Computed values

initially clean AlN(10-10) with 6.5 adsorbed HF molecules per nm², periodic surface cell, 0.93 nm² in area
functional: HSE06//r2SCAN+rVV10
E_VBM − E_vac for the upper half of the slab: -9.19 eV
CBM of the slab's upper half vs. vacuum: -2.88 eV